{"compound": "Fe9O10", "space_group": "P-1", "method": "HSE06", "remark": "not the ground state; doubtful", "calculated bandgap energy [eV]": 0.8}
{"compound": "ZrWSnS6", "space_group": "P3m1", "method": "rev-vdW-DF2", "calculated bandgap energy [eV]": 0.0}